crystal & symmetry & case & method & remark & electron work function [eV] \\
\hline
(110)-oriented Pd8Au2Te surface & C2/m & d_slab = 3.9 Å & DFT (PBEsol) & - & 5.02 \\
BaPdP & P63/mmc & (11-20) surface, 10.4 Å film & DFT (PBEsol) & - & 3.25 \\
(10-11)-oriented Au4Zn surface & R-3m & d_slab = 7.5 Å & DFT (PBEsol) & - & 4.90 \\
(11-20)-oriented Ag3Cu4 surface & R-3m & d_slab = 5.5 Å & r2SCAN+SOC & doubtful: the k-mesh, or the interpolation on it, may be too coarse & 4.24 \\
(110)-oriented ScTiCo2 surface & P4/mmm & d_slab = 4.2 Å & DFT (LDA) & - & 3.78 \\
(101)-oriented CdCoOS surface & P4/nmm & d_slab = 10.2 Å & DFT (LDA) & - & 5.02 \\
(001)-oriented PtS2 surface & Fd-3m & d_slab = 5.0 Å & HLE17 & - & 7.02 \\
(10-11)-oriented Ta7Ni6 surface & R-3m & d_slab = 4.2 Å & r2SCAN+rVV10 & - & 4.39 \\
(11-20)-oriented YRhAl4Ge2 surface & R-3m & d_slab = 6.1 Å & optB88-vdW & - & 4.55 \\
(010)-oriented ordered NiGe0.25Si0.75 surface & Pmn2_1 & d_slab = 10.4 Å & hybrid DFT (HSE06) & - & 4.86 \\
HfTiSe2Te2 & Cm & 2D slab, 2-layer-thick film & DFT (LDA) & - & 5.29 \\
(100)-oriented Sr2CaZn9 surface & C2/m & d_slab = 9.0 Å & DFT (r2SCAN) & - & 2.94 \\